Computed values

HSE06+D3 predicts that a sheet of hexagonal YHBrI in P6$_{3}$mc (3-layer-thick film) (remark: doubtful) has a VBM depth below vacuum of 6.29 eV.